Simulation summary

Q: What does r2SCAN give for the (10-10) facet of Au1 Ba1 Mg1 (space group P-62m, #189) (7.0 Å thick)?
A: The surface energy is 0.6 J/m2.

Task: estimate the LDA result for the (010) facet of As1 Bi1 S3 (space group Pnma, #62) (5.7 Å thick).
Answer: surface energy 0.6 J/m2

Task: estimate the vdW-DF3-opt2 result for the (100) facet of Ag1 Cu1 (space group P4/nmm, #129) (8.5 Å thick) (remark: doubtful: it includes the strain energy of another functional's geometry).
Answer: surface energy 1.4 J/m2

Task: estimate the MACE-MPA-0 (machine-learned potential) result for the (101) facet of In2 Mg1 Se4 (space group I-42m, #121) (10.3 Å thick).
Answer: surface energy 0.4 J/m2

Task: estimate the PET-MAD-S 1.6 (machine-learned potential) result for the (001) facet of Ge3 La1 Y1 (space group Cmcm, #63) (8.0 Å thick).
Answer: surface energy 0.9 J/m2

Q: What does r2SCAN+rVV10 give for the (110) facet of Ni2 V1 Zn1 (space group P4/mmm, #123) (9.0 Å thick)?
A: The surface energy is 2.7 J/m2.

Q: What does PBEsol+SOC give for the (100) surface of Ti2NiZn5 (space group I4/mmm) (3.8 Å film)?
A: The surface energy is 1.6 J/m2.

Q: What does HSE06 give for the (101) surface of Co5Ga4Al (space group P4/mmm) (8.3 Å film) (remark: doubtful: it includes the strain energy of another functional's geometry)?
A: The surface energy is 1.3 J/m2.